Computed values

compound; system; theory; remark; result
Si–Si bond rupture in aqueous medium with HF2⁻ as the etching species (silicon represented by the cluster Si(OH)2F–SiH3); associative pathway, 3 additional explicit waters, etchant concentration 1 mol/L; DLPNO-CCSD(T)/CBS//B3LYP-D4 plus ωB97M-V/SMD solvation; "this method missed its lab check; in ωB97M-V/SMD it lies below a neighboring minimum, so is no barrier from that side"; Gibbs energy of the third transition state relative to the separated reactants (H transfer, 25 °C) 42.6 kJ/mol
a-In–Ga–Zn–O with cation ratio In:Ga:Zn = 1:1:2; "Ga atom (bonded to 4 O; 3.83 Å from the defect) at interstitial H (charge +1; as a hydroxyl; nearest metals Zn at 2.3 Å, Zn at 2.6 Å, Zn at 2.6 Å, In at 2.7 Å and In at 2.8 Å)"; DFT-r2SCAN; "such values missed their lab check; a learned potential made the glass"; "quadrupole coupling C_Q of ⁷¹Ga 13.5 MHz; field-gradient asymmetry η 0.55"